Sc2InGa2N5 (C2/m)
functional: DFT (r2SCAN)
average distance between Ga and its 6 nearest neighbours: 2.173 Å